Calculated properties

Crystal; Symmetry; System; Functional; Remark; Net spin on the atom (in its Voronoi cell) [electrons]
monoclinic HfO2; P21/c; Ca on Hf's site, charge -1, spin 1/2, about C1 symmetry, nucleus: Hf with 7 O at 2.05 to 2.24 Å, 3.84 Å from the atom with the most spin; PBEsol on HSE06 geometries; this charge is never the stable one; -0.001